| Formula | Symmetry | System | expt. | Theory | Remark | Result |
|---|---|---|---|---|---|---|
| OsSb$_{2}$ | Pnnm, orthorhombic | - | band gap = 0.2 eV | DFT-r2SCAN | - | computed VBM–CBM gap 0.49 eV |
| PdLa$_{2}$Mg$_{2}$ | I4/mmm, tetragonal | biaxially strained by +3% in the (001) plane | - | DFT-r2SCAN | - | ΔE vs. the undeformed cell 9.042 meV per atom; average in-plane stress (tensile positive) 1.616 GPa |
| WLu$_{5}$YO$_{12}$ | P1, triclinic | - | - | DFT-r2SCAN | - | computed VBM–CBM gap 3.10 eV |
| CdBeGe$_{2}$As$_{4}$ | I$\bar{4}$, tetragonal | -2% axial strain in the [001] direction | - | DFT-r2SCAN | - | softest optical mode frequency at q = 0 (negative if unstable) 70.06 cm⁻¹ |
| LiC$_{2}$HO$_{2}$ | P$\bar{1}$, triclinic | under uniaxial strain of +3% in the [100] direction, other dimensions fixed | - | DFT-r2SCAN | - | ΔE vs. the undeformed cell 1.464 meV per atom; σ (uniaxial, tension positive) 1.546 GPa |
| ZnSiN$_{2}$ | R$\bar{3}$m, rhombohedral | +1% axial strain in the [0001] direction | - | DFT-r2SCAN | - | average Poisson strain -0.132 % |
| BiAu$_{2}$LiCl$_{6}$ | R$\bar{3}$, rhombohedral | - | - | DFT-r2SCAN | - | m$_{e}$* 0.60 m0 |
| PbZnAg$_{2}$Te$_{4}$ | I$\bar{4}$2m, tetragonal | - | - | DFT-PBEsol | without LO-TO splitting | highest Γ-point phonon frequency 182 cm⁻¹ |